Computed values

## interstitial H near the interface of GeO2 on Ge(110), 1.3 Å into the amorphous GeO2 from interface 2, bonded to 1 O at charge +1, bonded to 1 O at charge -1
DFT-HSE06 results
remark: one site in one model; its rebonding leaves an atom further out short of a bond; the H stays a proton, with its electrons on the stack's own atoms; this method missed its lab check
isotropic Ge-73 hyperfine coupling of the atom with the most spin (charge state 0): -211.1 MHz

## a regular Si-Si bond near the interface of SiO2 on Si0.5Ge0.5(001) strained to Si, 1.5 Å into the Si0.5Ge0.5 from interface 1, at a site bonded to 1 Ge + 1 O + 2 Si
DFT-HSE06 results
remark: one site in one model; this method missed its lab check
isotropic Ge-73 hyperfine coupling of the atom with the most spin (charge state -1): -149.3 MHz